Formula & Space group & Functional & Calculated VBM–CBM gap [eV] \\
\hline
AgBiO2 & #15 & r2SCAN meta-GGA & 1.62 \\